First-principles data

## ZnO (wurtzite), Mg content 33.3% of cation sites, (0001) growth plane, -1% biaxial strain, disorder represented by a single quasi-random Zn32Mg16O48 supercell
DFT (LDA) results
remark: not checked against measurements
lattice constant a: 3.173 Å
lattice constant c: 5.172 Å

## AlN (wurtzite), Lu content 16.7% of cation sites, (0001) growth plane, +1% biaxial strain, disorder represented by a single quasi-random Al40Lu8N48 supercell
r2SCAN+rVV10 results
remark: not checked against measurements
static permittivity perpendicular to c (at fixed strain): 8.74
static permittivity along c (at fixed strain): 11.08

## Si(100)-(2×1) with mixed OH/H termination, one OH and one H on every dimer, all OH on a common side of the row, etch step (*Si)2(*SiH)Si(OH) + H2O(g) → (*Si)2Si(OH)2 + *SiH2 (H2O breaking the Si-Si dimer bond), cell area 1.18 nm²
ωB97M-V//r2SCAN+rVV10 results
remark: r2SCAN+rVV10 missed its lab check on barriers
activation barrier (from the adsorbed state): 1.52 eV
transition-state energy (relative to the separated reactants): 0.91 eV
reverse barrier: 2.01 eV

## tetragonal WSi2 (space group I4/mmm), random distribution of silicon vacancies, 5.8 defects per 100 lattice sites, i.e. 9% of the Si sublattice
DFT-PBEsol results
density: 9.89 g/cm³
volume change from the perfect crystal with as many sites (uncertain by 0.5 points or more): -1.5 %

## monoclinic HfO2 (space group P2_1/c), substitutional niobium on the hafnium site (Nb_Hf), defects of charge +1 at 1×10²⁰ cm⁻³, no scattering by free electrons or holes, mean over crystal directions
r2SCAN + T-matrix and Boltzmann transport results
remark: this method missed its lab check on dopants that give free carriers; the defect's scattering is probably a little low; the host's anharmonic force constants fit less well than usual
lattice thermal conductivity at 300 K (free paths limited by boundaries to 20 nm): 5.17 W/(m K)
lattice thermal conductivity at 300 K (free paths limited by boundaries to 100 nm): 8.04 W/(m K)
lattice thermal conductivity at 300 K (free paths limited by boundaries to 1000 nm): 11.1 W/(m K)

## Ni3In2S2 (space group R-3m)
DFT-r2SCAN results
lattice constant a (hexagonal axes): 5.375 Å
lattice constant c (hexagonal axes): 13.504 Å

## P-4m2 Si3Ge with 7.5×10²⁰ Sn atoms/cm³ occupying 2.08% of the Si positions, ordered alloy, periodic array of neutral dopants, site beside 2 Si and 2 Ge, at the undoped r2SCAN lattice, site symmetry mm2, no spin-orbit coupling
DFT-r2SCAN results
remark: the same calculation in HSE06 missed its lab check; another form is close in energy, and other methods may prefer it
calculated change in the band gap on doping (between the host-like band edges): -0.024 eV

## monoclinic Al7BN8 (space group Cm), substitutional carbon on the aluminum site (C_Al), chemically ordered alloy, 4b site, 4 N neighbors, mean bond length 1.90 Å
DFT-HSE06 results
remark: this method missed its lab check
highest stable charge: 1 e
lowest stable charge: -1 e

## Cu2O(100) with 5.6 bridging OH/nm² (model of native copper oxide), reaction Hf(NMe2)4 → Hf(NMe2)3* + NMe2* (Hf(NMe2)4 = tetrakis(dimethylamido)hafnium) at a full inhibitor layer of acetylacetone (enol) (bound by Hacac + OH* → C5H7O2* + H2O; 2.8 per nm²), supercell area of 1.43 nm²
rev-vdW-DF2//r2SCAN+rVV10 results
remark: not checked against measurements; in the adsorbed product the ligand only bridges to the surface
reaction energy (from the separated reactants to the adsorbed products): 2.20 eV

## polar orthorhombic (space group No. 29) Hf0.5Zr0.5O2 co-substituted with Gd (6.25% of cation sites) and Sc (6.25% of cation sites) plus compensating O-site vacancies (3.12% of O sites), zero stress, single Hf14Zr14Gd2Sc2O62 SQS, lowest-energy unconstrained switching path found, 32 f.u. reversed
HSE06 on r2SCAN+rVV10 geometries results
remark: not checked against measurements; the polar phase is strongly distorted
switching barrier: 32.9 meV per formula unit

## polar orthorhombic HfO2 (space group 29) with a cation-site Si fraction of 6.25%, (111) growth plane, -1% biaxial strain, disorder represented by a single quasi-random Hf30Si2O64 supercell
DFT-PBEsol results
remark: not checked against measurements
mean static permittivity (at fixed strain): 24.0
static permittivity normal to the film (at fixed strain): 23.8
mean optical permittivity: 5.03
static permittivity along the long axis a (at fixed strain): 19.9
static permittivity along b (at fixed strain): 26.6
static permittivity along the polar axis c (at fixed strain): 25.4

## polar orthorhombic (Pca21) Hf0.5Zr0.5O2 with Ti on 18.8% of the cation sites, stress-free, one quasi-random Hf13Zr13Ti6O64 cell
r2SCAN+rVV10 results
effective coordination number of Ti: 5.7
mean bond length of Ti: 1.999 Å
effective coordination number of Hf: 6.7
mean bond length of Hf: 2.122 Å
effective coordination number of Zr: 6.7
mean bond length of Zr: 2.136 Å

## CO3²⁻ in aqueous solution, singlet; ligand, in any protonation state: carbonate
B3LYP-D4/C-PCM with no outer waters results
zero-point energy: 35.7 kJ/mol

## gaseous SiMeEt, name: ethyl(methyl)silicon
ωB97X-D3(BJ) results
zero-point energy: 2.740 eV

## TiSi2O6 (amorphous), reaction Ti-O + H2O → Ti-OH + H-O of one molecule with one Ti-O bond, at one 2.18 Å bond picked for a low transition state and for a low product, with the attacked Ti bonded to 6 O, and the leaving O to 3 Ti at angles of 92° and 98° to the bond, at the transition state
r2SCAN+rVV10 results
remark: a learned potential made the glass; other bonds change too
Bader charge of the attacked Ti: 2.33 e
Bader charge of the leaving O: -1.17 e
Bader charge of the molecule's O: -1.30 e
Bader charge of the transferred H: 0.63 e

## SiHCl3 adsorbate on NiSi2(111), Si-terminated
rev-vdW-DF2 results
zero-point energy change on adsorption: 0.02 eV
net Bader charge on the adsorbate: -0.04 e
work function change on adsorption (one adsorbate per 1.15 nm²): -0.34 eV
highest harmonic wavenumber of the adsorbate: 2234 cm-1

## reaction PtBr4(g) + e⁻ → PtBr3⁺(g) + Br⁻(g) + e⁻
ωB97M-V//ωB97X-D3(BJ) results
remark: not checked against measurements; a ground state's spin is unsure
thermochemical threshold energy at 0 K: 7.78 eV

## gas-phase reaction WCl5 + SiH(OSiH3)3 → WHCl4 + SiCl(OSiH3)3, second reactant: a molecular model of a hydride; surface modeled: silica
PBE0-D3(BJ)//ωB97X-D3(BJ) results
remark: not checked against measurements; strong spin-orbit coupling is left out
activation enthalpy at 298 K (from separated reactants, doublet path): 30.1 kJ/mol

## SiCl3* → SiCl2* + Cl* on the Ni/Si-terminated NiSi(010) surface (lattice parameters b < a < c)
optB88-vdW//rev-vdW-DF2 results
remark: not checked against measurements
reaction energy (each species adsorbed separately): -0.66 eV

## gas-phase reaction In(OEt)3 + H2O → In(OH)(OEt)2 + EtOH
ωB97M-V//PBE0-D3(BJ) results
remark: not checked against measurements
reaction enthalpy at 298 K: 0.9 kJ/mol
Gibbs energy of reaction at 298 K and 1 bar: -7 kJ/mol
Gibbs energy of reaction at 500 K and 1 bar: -14 kJ/mol
Gibbs energy of reaction at 700 K and 1 bar: -22 kJ/mol

## reaction Al(C2H5)2(EtCp)* → Al(C2H5)2* + (EtCp)* on Al/Ni-terminated NiAl(110)
harmonic transition-state theory on RPBE//rev-vdW-DF2 results
remark: only an estimate, as no saddle converged
log10 of the backward rate constant in s⁻¹ (300 °C, per site at unit coverages): 4.2
log10 of the reaction probability per collision from the gas (300 °C): -15.7

## 5-layer stack of WS2 in AbA CaC BcB CbC BaB stacking, site order: bottom to top, uppercase = anion
DFT (LDA) results
remark: not checked against measurements; the LDA lacks long-range dispersion
interlayer binding energy (per interface): 12.23 meV/Å²

## uncovered TiN(100) compared with amorphous SiO2 having an OH density of 4.1 nm⁻², initial uptake of MoCl5 after the inhibitor (dimethylamino)trimethylsilane (100 Pa; a layer with a one-molecule gap in each cell wherever it stays), precursor gas at 10 Pa
transition-state theory on optB88-vdW//r2SCAN+rVV10 (no better than guessing on published processes) results
remark: r2SCAN+rVV10 missed its lab check on sticking probabilities; first steps on ideal surfaces, not a film's selectivity; one patch of a glass that a learned potential made; the slab has a lower form; this approach missed its lab check on selectivity
log10 of the uptake rate on TiN(100) over that on SiO2 (250 °C): 5.6

## pseudomorphic Ir on bare TiN(100), 3 monolayers
r2SCAN+rVV10 results
work function: 5.86 eV
shortest distance from the first layer to substrate N: 2.02 Å
Bader charge per atom of the first layer: -0.24 e
magnitude of the top layer's Hirshfeld spin moment per atom: 0.00 μB
top layer's d-band centre relative to the Fermi level: -1.83 eV

## cubic CoSi2 (space group Fm-3m), decohesion between adjacent (110) planes, cubic fluorite lattice, fracture between atomic layers initially separated by 1.88 Å, both terminating layers containing cobalt and silicon
DFT-r2SCAN results
traction (at a rigid opening of 1.05 Å): 20.8 GPa
traction (at a rigid opening of 1.4 Å): 12.6 GPa
traction (at a rigid opening of 1.9 Å): 5.43 GPa
traction (at a rigid opening of 2.6 Å): 1.98 GPa
traction (at a rigid opening of 3.6 Å): 0.59 GPa

## amorphous WO3 with 4.1 OH per nm² (a model of tungsten's native oxide), reaction O-H* + HfCpCl3 → O-Hf(C5H5)Cl2* + HCl (HfCpCl3 = trichloro(cyclopentadienyl)hafnium), 1.46 nm² cell, gas at 10 Pa
transition-state theory on optB88-vdW//r2SCAN+rVV10 results
remark: r2SCAN+rVV10 missed its lab check on sticking probabilities; a lower path may exist; one patch of a glass that a learned potential made
log10 of the net rate per site in s⁻¹, ignoring competing reactions (150 °C): 4.0
log10 of the net rate per site in s⁻¹, ignoring competing reactions (250 °C): 3.4
log10 of the net rate per site in s⁻¹, ignoring competing reactions (350 °C): 2.5
log10 of the net rate per site in s⁻¹, ignoring competing reactions (450 °C): 1.8

## [Sc(H2O)7]³⁺(aq) + HO2⁻(aq) ⇌ [Sc(HO2)(H2O)5]²⁺(aq) + 2 H2O, ligand, in any protonation state: peroxide
ωB97M-V/SMD//B3LYP-D4 with 12 explicit outer waters plus a DLPNO-CCSD(T) correction found without them results
remark: the same calculation in ωB97M-V/SMD missed its lab check; the method's mean absolute error on like measurements is 2.3 log units
log10 of the binding constant at 25 °C: 10.7

## YAl3N4 (space group Cm), Sb on Y's site, an ordered alloy
r2SCAN with HSE06 band edges results
remark: such peaks were too low in GaN
emission peak if radiative (hole capture at charge +1): 1.46 eV

## CHCCCHO* fragmentation step giving CCCHO* + CH* on an Mo(110) slab
optB88-vdW//rev-vdW-DF2 results
remark: not checked against measurements
reaction energy (each species adsorbed separately): -0.47 eV

## HCl dissociation step (HCl* → Cl* + H*) on PtSi(011) with Si termination in the b < a < c setting
harmonic transition-state theory on r2SCAN+rVV10//rev-vdW-DF2 results
remark: the same calculation in rev-vdW-DF2 missed its lab check on barriers
log10 of the forward rate constant in s⁻¹ (200 °C): 11.0
log10 of the forward rate constant in s⁻¹ (300 °C): 11.1
log10 of the forward rate constant in s⁻¹ (400 °C): 11.2
log10 of the backward rate constant in s⁻¹ (300 °C, per site at unit coverages): -7.4
log10 of the reaction probability per collision from the gas (300 °C): -0.9

## hydroxylated (0001) surface of α-Al2O3 with a bridging OH density of 15.3 nm⁻², reaction O-H* + MoF6 → O-MoF5* + HF (first ligand exchange), surface supercell of 1.37 nm²
r2SCAN+rVV10 results
zero-point correction to the activation barrier (from an intermediate): -0.03 eV
zero-point correction to the transition-state energy (relative to the separated reactants): -0.10 eV
zero-point correction to the adsorption energy before reaction: -0.01 eV
zero-point correction to the reaction energy (from the separated reactants to the separated products): -0.10 eV

## AlCl3 adsorbed on bare InP(110), coverage 0.68 per nm², intact
RPBE-D3//r2SCAN+rVV10 results
remark: the same calculation in r2SCAN+rVV10 missed its lab check
adsorption energy (against half a free Al2Cl6 molecule): -1.46 eV